Simulation summary

Compound	System	Method	Remark	Energy relative to AbC AbbA stacking [meV per unit cell]	Vertical distance between the nearest atomic planes of adjacent layers [Å]	Dipole potential step (upper vacuum relative to lower vacuum) [mV]
a bilayer of GaSe-type Ga2SSe (Se-Ga-Ga-S from the bottom) on HfS2 in AbC CaaC stacking	sites lettered from the bottom, anions in capitals, strained to a common lattice	LDA	not checked against measurements	61.84	3.562	-43.3